DFT results

Crystal	Symmetry	Case	Method	Substitution energy [eV]
Gd3Cu3Sb4	I-43d	Sn substituting for Sb, 1 in 16	MACE-MPA-0 (machine-learned potential)	0.64
Pt2PdGe	Fmmm	silicon dopant on a germanium site (Si_Ge), 1/8 substitution	HSE06	-0.55